When NiAu2In (P4/mmm) is calculated with PBEsol, the room-temperature resistivity is 16 μΩ·cm.
When Ga4LuTi2 (I4/mmm) is calculated with r2SCAN, the electronic density of states near the Fermi level (within about 0.2 eV) is 0.698 states/eV per atom.
When AgCa3Ga2 (P4/mmm) is calculated with LDA, the electronic density of states near the Fermi level (within about 0.2 eV) is 0.470 states/eV per atom.
We ran r2SCAN on AsCdGe2MgP3 (P1) and found that its m_e* is 0.15 m0.